Simulation summary

tetragonal CdIn₅Ga₄ intermetallic in P4/mmm was studied in DFT-r2SCAN, where its orbital-resolved DOS at EF for Cd 4d (eV⁻¹ per Cd atom) equals 0.007, its orbital-resolved DOS at EF for In 5s (eV⁻¹ per In atom) equals 0.12, its orbital-resolved DOS at EF for In 5p (eV⁻¹ per In atom) equals 0.25, its orbital-resolved DOS at EF for Ga 4s (eV⁻¹ per Ga atom) equals 0.11 and its orbital-resolved DOS at EF for Ga 4p (eV⁻¹ per Ga atom) equals 0.26.
Ca2RhCuN in P4/mmm was studied in DFT-r2SCAN, where its orbital-resolved DOS at EF for Ca 3d (eV⁻¹ per Ca atom) equals 0.32, its orbital-resolved DOS at EF for Rh 4d (eV⁻¹ per Rh atom) equals 0.45, its orbital-resolved DOS at EF for Cu 3d (eV⁻¹ per Cu atom) equals 0.039 and its orbital-resolved DOS at EF for N 2p (eV⁻¹ per N atom) equals 0.28.